Simulation summary

compound  symmetry  case  method  remark  result
asymmetric 21.8° grain boundary (1 -5 3)/(1 -17 5) (Σ21) in L12 Al3Sc  -  -  r2SCAN meta-GGA  -  largest interstitial site radius, center to nearest nucleus 2.39 Å
zinc-blende GaP  F-43m  Sn on P's site, charge -1, no free-carrier scattering, 1e20 defects/cm³, 300 K, relaxation-time approximation  PBEsol (partly with r2SCAN force constants) + T-matrix and Boltzmann transport  the same calculation in r2SCAN missed its lab check on dopants that give free carriers; the defect's scattering is probably a little low  vibrational frequency below which modes carry 50% of the phonon heat flux 1.3 THz; mean free path below which phonons carry 50% of the heat 440 nm
Ga2O3 in the amorphous phase  -  O atom (neighbours Ga at 1.85 Å (which has 4 O), Ga at 1.89 Å (5 O), Ga at 2.04 Å (5 O); 2.37 Å from the defect) at an O vacancy (charge +2; the missing O was bonded to 3 Ga; nearest metals Ga at 2.1 Å, Ga at 2.1 Å, Ga at 2.3 Å, Ga at 2.7 Å and Ga at 3.1 Å)  r2SCAN ΔSCF  not checked against measurements; a learned potential made the glass; without the cell's charged background, about 0.2 eV higher per unit of positive charge  O 1s binding energy relative to the average for oxygen in the defect-free film 0.22 eV
individual Cr atom on a free-standing 1H-MoSe2 membrane with a defect cut from its upper face by removing one Mo and three Se atoms bonded to it  -  -  rev-vdW-DF2 on r2SCAN+rVV10 geometries  not checked against measurements; leaving the opening costs more  activation energy for passing through the sheet from above, starting from the landing site 1.06 eV; bottom-to-top penetration barrier (E_b) from the as-landed adsorbed state 1.06 eV
monoclinic HfO2  P2_1/c  As(Hf), total magnetic moment 0 μB for q = +1 and 1 μB for q = 0  DD-r2SCAN  one charge is never the lowest (negative U); from an extrapolated curve; such barriers missed their lab check, and real ones can be far lower  classical electron capture barrier at charge +1 from the configuration coordinate diagram 0.23 eV
4H-SiC  P6_3mc  Sc(Si), site 2a, first shell 4 × C at 1.88 Å on average, μ_i = μ_i(elemental)  HSE06 hybrid DFT  a hybrid suits this metal reservoir poorly; not checked against measurements  E_form (E_F at midgap) 1.82 eV; favored charge state for the Fermi level at the gap center -1 e; formation energy at the VBM for charge state 0 2.95 eV; formation energy at the VBM for charge state -1 3.39 eV
amorphous indium gallium zinc oxide with an atomic ratio of In:Ga:Zn = 1:2:1  -  Ga atom (bonded to 5 O; 2.39 Å from the defect) at interstitial H (charge +1; as a hydroxyl; nearest metals Ga at 2.4 Å, Ga at 2.4 Å, Zn at 2.4 Å, Ga at 2.7 Å and Zn at 2.9 Å)  r2SCAN meta-GGA  not checked against measurements; a learned potential made the glass; without the cell's charged background, about 0.2 eV higher per unit of positive charge; with the core hole its sign may differ  initial-state Ga 1s core-level binding energy shift relative to the Ga average in the defect-free film 0.24 eV; initial-state Ga 1s core-level shift (CLS) from the same atom's binding energy in the pristine structure 0.34 eV
gas-phase dissociation Rh(acac)2⁺ → Rh(acac) + acac⁺ (rearranged)  -  acac: acetylacetonato  ωB97M-V//ωB97X-D3(BJ)  not checked against measurements; a ground state's spin is unsure; spin-contaminated  energy change on dissociation at 0 K 4.70 eV
melt-quenched amorphous InGaZnO4 (quench rate 3 K/ps)  -  O atom (bonded to 2 In, 1 Ga and 1 Zn; 2.51 Å from the defect) at an O vacancy holding two H (charge 0; as two H on metals; the missing O was bonded to 2 In, 1 Ga and 1 Zn; nearest metals Ga at 1.7 Å, Zn at 2.0 Å, In at 2.2 Å, In at 2.6 Å and Zn at 3.3 Å)  r2SCAN meta-GGA  such values missed their lab check; a learned potential made the glass  ¹⁷O quadrupole coupling C_Q (eQV_zz/h) 2.27 MHz; asymmetry parameter η of the electric field gradient tensor 0.35
TiO2 glass  -  one H2 molecule, one amorphous cell, at its Ti5O5 ring bottleneck, nearest atom 1.83 Å from the center in the gas-free matrix, minimum penetrant–matrix distance H–O 1.97 Å  transition-state theory on r2SCAN+rVV10  not checked against measurements; a learned potential made the glass; for the intact gas, which may also react with the glass; uncertain by an order of magnitude or more; a real film may be far more permeable  log₁₀ gas permeability in mol·m/(m²·s·Pa), that cell, dilute limit, 25 °C -42.0; log₁₀ gas permeability in mol·m/(m²·s·Pa), that cell, dilute limit, 200 °C -31.4; log₁₀ gas permeability in mol·m/(m²·s·Pa), that cell, dilute limit, 400 °C -26.1
adsorbed HCO on Mo(110) with preadsorbed O at 6.2 atoms/nm²  -  1.12 nm² surface supercell  rev-vdW-DF2  this method missed its lab check on clean surfaces  formation energy relative to CH4(g), H2O(g) and H2(g) 0.66 eV; ΔΔE_ads vs. clean surface (positive = weaker binding) 0.47 eV
the reaction Ru(CH2C(CH)CH2)(CO)3* → Ru(CO)3* + CH2C(CH)CH2* on Ru(10-11)  -  -  harmonic transition-state theory on RPBE//rev-vdW-DF2  only an estimate, as no saddle converged  log10(k_f/s⁻¹) at 200 °C 7.9; log10(k_f/s⁻¹) at 300 °C 8.8; log10(k_f/s⁻¹) at 400 °C 9.4
wurtzite AlN  P6_3mc  Br(N), charge state +2  r2SCAN meta-GGA  -  on-site force constant of Br along the softest direction 12.3 eV/Å²; intermediate principal value of the onsite force-constant tensor Φ_ii of the bromine atom 14.2 eV/Å²; on-site IFC of Br (stiffest axis) 14.2 eV/Å²
the reaction HCOOH* → CHOH* + O* on W(110)  -  -  rev-vdW-DF2  not checked against measurements  energy of reaction with all species adsorbed separately -1.23 eV
antiparallel HfS2 bilayer undergoing an interlayer translation from the AbC AcB to the AbC BaC registry  -  4 GPa out-of-plane compression, bottom-to-top site notation, anions capitalized  rev-vdW-DF2  not checked against measurements; sensitive to the choice of valence shells  shear-type domain boundary energy (Frenkel-Kontorova) 1.102 eV/nm; tensile DW energy (FK model) 1.713 eV/nm; tensile domain wall thickness in the FK model 4.41 nm
hydrogenated amorphous SiC with 42 atomic percent hydrogen (simulated as Si40C44H60)  -  reaction Si-CH3 + NH3 → Si-NH2 + CH4 of one molecule with one Si-CH3 bond, at a representative 1.88 Å Si–C bond, with the attacked Si coordinated by 4 C, and the leaving C by 3 H and 1 Si at 106°, 108° and 120° to that bond  PBE0-D3(BJ) on r2SCAN+rVV10 geometries  not checked against measurements; the glass is a bond-switching model  reactant complex energy with respect to the isolated molecule and the empty glass -0.04 eV
orthorhombic Rh5Zr3  Cmcm  relaxed using the r2SCAN functional, b the shortest axis and a the longest  LAK  -  resistivity–mean free path product for transport along a, constant-λ approximation 22.4 ×10⁻¹⁶ Ω m²; (ρ₀λ)_b, constant mean free path 27.0 ×10⁻¹⁶ Ω m²; ρ₀λ product along c (constant mean free path approximation) 27.1 ×10⁻¹⁶ Ω m²; ρ_0λ from the directionally averaged conductivity in the constant-mean-free-path approximation 25.3 ×10⁻¹⁶ Ω m²
dissociation of adsorbed SiH4 into SiH3* and H* on Si-terminated t-WSi2(112) (tetragonal)  -  -  RPBE//rev-vdW-DF2  the reactant is unbound in this method, so this means little  E_a from the adsorbed reactant 0.59 eV
amorphous indium gallium zinc oxide with an atomic ratio of In:Ga:Zn = 1:1:4  -  O atom (bonded to 1 Ga and 3 Zn; 2.79 Å from the defect) at an O vacancy holding one H (charge -1; as H on metal; the missing O was bonded to 1 In and 3 Zn; nearest metals Ga at 1.5 Å, In at 1.8 Å, Zn at 2.5 Å, Zn at 2.6 Å and Zn at 3.3 Å)  r2SCAN meta-GGA  such values missed their lab check; a learned potential made the glass; metals trap two of the electrons, and in HSE06 such forms are almost never as stable as charge +1  ¹⁷O quadrupole coupling C_Q (eQV_zz/h) 2.73 MHz; asymmetry parameter η of the electric field gradient tensor 0.37
two-atom system of uncharged Kr and Nb in free space  -  most stable electronic state found, E = 0 for the dissociated atoms  scalar-relativistic r2SCAN  not checked against measurements  V(r = 0.3 Å) 9266.5 eV; V(r = 0.35 Å) 6179.0 eV; V(r = 0.4 Å) 4319.0 eV; V(r = 0.45 Å) 3153.4 eV; V(r = 0.5 Å) 2270.5 eV; V(r = 0.6 Å) 1223.3 eV
c-Si  -  (Sb(Si) + H(i)) complex, total magnetic moment 0 μB for q = +2 and 1 μB for q = +1  DD-r2SCAN  one charge is never the lowest (negative U); the pair isn't bound at some charges; such barriers missed their lab check, and real ones can be far lower  Marcus barrier for electron capture in charge state +2 1.06 eV; classical barrier for hole capture at charge state +1 (configuration-coordinate diagram) 1.54 eV; ΔE_b for h⁺ capture (Marcus), initial charge state +1 1.07 eV
β-Si3N4(0001) with 6.0 F and 6.0 NH per nm²  -  recoil ejection of NH from the surface, kick 50° from the outward normal at a random open azimuth to the group NH as a whole, which has 2 N-Si bonds to the surface and whose N lies 1.32 Å below the highest atom, 1.50 nm² cell at 0 K, one trajectory after a recoil of 11.63 eV  r2SCAN molecular dynamics  -  normal translational energy of NH at t = 7.16 fs 2.75 eV; normal translational energy of NH at t = 19.71 fs 0.59 eV; normal translational energy of NH at t = 43.71 fs 0.34 eV; normal translational energy of NH at t = 64.84 fs 0.61 eV; normal translational energy of NH at t = 80.56 fs 1.00 eV; normal translational energy of NH at t = 94.06 fs 1.23 eV
dissociation of adsorbed TaHCl4 into TaCl4* and H* on Al-terminated Al3Ta(110)  -  -  harmonic transition-state theory on rev-vdW-DF2  this method missed its lab check on barriers  log10(k_f/s⁻¹) at 200 °C 9.6; log10(k_f/s⁻¹) at 300 °C 10.2; log10(k_f/s⁻¹) at 400 °C 10.6
aqueous half-reaction [Cu(C3H4N2)(H2O)4]²⁺ + e⁻ ⇌ [Cu(C3H4N2)(H2O)2]⁺ + 2 H2O  -  ligand, in any protonation state: imidazole  PBE0-D3(BJ)/SMD//B3LYP-D4 with no outer waters and a literature proton hydration energy  the same calculation in ωB97M-V/SMD missed its lab check; the method's mean absolute error on like measurements is 0.38 V  standard electrode potential relative to the standard hydrogen electrode (SHE) 0.64 V
gas-phase reaction SnCpMe3 → SnCpMe2 + Me  -  -  a collision-limit estimate on ωB97M-V//PBE0-D3(BJ)  not checked against measurements  log10 of an upper bound on the high-pressure rate constant in s⁻¹ at 200 °C -13.5; log10 of an upper bound on the high-pressure rate constant in s⁻¹ at 300 °C -7.9; log10 of an upper bound on the high-pressure rate constant in s⁻¹ at 400 °C -4.0
polar orthorhombic (Pca21) ZrO2 with Ti on 6.25% of the cation sites  -  clamped to the polar phase's (111) plane at -2% biaxial strain, in its own lowest orientation, one quasi-random Zr30Ti2O64 cell  DFT-LDA  not checked against measurements  pseudocubic lattice parameter, shortest axis 4.964 Å; intermediate pseudocubic lattice constant 4.973 Å; maximum pseudocubic lattice parameter 5.156 Å
otherwise H-covered Si(001)-2×1  -  reaction Si2H6(g) → SiH3* + SiH3* (dissociative adsorption; SiH3 goes to the Si atom and SiH3 to the Sn atom) at the two atoms of one dimer (bare Si and bare Sn), 2.36 nm² cell  r2SCAN+rVV10  not checked against measurements; one fragment hasn't reached its own site; other bonds change too  E(product) − E(separated reactants) -0.52 eV
fourth transition state in the aqueous cleavage of the Si-N bond of Si(NH2)2F-NHSiH3 (a cluster model of silicon nitride) by H2SO4  -  3 further explicit waters, etchant at 1 mol/L, its parts already together, associative path; at this point: Si-O forms  B3LYP-D4/C-PCM  -  Si–N_LG distance (LG: leaving group) 1.764 Å; magnitude of the imaginary frequency ν‡ 63 cm⁻¹; length of the forming Si–O bond 2.251 Å; ∠(incoming group···central atom–leaving group) 174 deg
orthorhombic Pd2Ca2Ge  Fdd2  r2SCAN-relaxed structure, c < a < b  LAK  -  resistivity–mean free path product for transport along a, constant-λ approximation 61.9 ×10⁻¹⁶ Ω m²; (ρ₀λ)_b, constant mean free path 51.4 ×10⁻¹⁶ Ω m²; ρ₀λ product along c (constant mean free path approximation) 160 ×10⁻¹⁶ Ω m²; ρ_0λ from the directionally averaged conductivity in the constant-mean-free-path approximation 71.7 ×10⁻¹⁶ Ω m²
water-mediated Ge–F bond cleavage in aqueous [GeF4–F]⁻  -  +3 explicit H2O, pure H2O, associative  LC-ωPBE-D3(BJ)/SMD//B3LYP-D4  this method missed its lab check; in ωB97M-V/SMD it lies below a neighboring minimum, so is no barrier from that side  TS2 free energy referenced to the free reactants (H-transfer step, T = 25 °C) -16.1 kJ mol⁻¹
hexagonal SiC (4H, P6₃mc) with 1.3×10²¹ N atoms/cm³ occupying 2.78% of the Si positions  -  charge-neutral periodic doping, quasicubic site bonded to 4 carbon atoms, cell fixed to the undoped r2SCAN lattice, dopant site symmetry m, no spin-orbit interaction  r2SCAN meta-GGA  not checked against measurements  calculated bandgap of the undoped material 2.605 eV
initially bare Si0.5Ge0.5(100), with buckled dimers (p(2×2)), after adsorbing 0.8 HCl per nm²  -  reaction HCl(g) → HCl(surface, split or whole), surface unit cell of 1.23 nm²  r2SCAN+rVV10  this method missed its lab check on metals; one random arrangement of the alloy  mean energy change of the reaction on going from zero to this coverage -2.45 eV